{"formula": "TlBaMg3V3O12", "sg": "C2/c", "xc": "an optimally tuned hybrid (PBE-based, with a spin-orbit correction)", "calculated difference between the minimum direct gap and the fundamental gap with the optimally tuned hybrid functional [eV]": 0.00}
{"formula": "AlH3", "sg": "R-3c", "xc": "an optimally tuned hybrid (PBE-based)", "calculated difference between the minimum direct gap and the fundamental gap with the optimally tuned hybrid functional [eV]": 0.15, "tuned SR EXX fraction [%]": 42.4, "spread of the Wannier function used for tuning [Å²]": 1.16}
{"formula": "Zn2AlAsSe2", "sg": "Cmc21", "xc": "an optimally tuned hybrid (PBE-based, with a spin-orbit correction)", "calculated difference between the minimum direct gap and the fundamental gap with the optimally tuned hybrid functional [eV]": 0.00}
{"formula": "CdAs2", "sg": "I4122", "xc": "an optimally tuned hybrid (PBE-based, with a spin-orbit correction)", "calculated difference between the minimum direct gap and the fundamental gap with the optimally tuned hybrid functional [eV]": 0.56}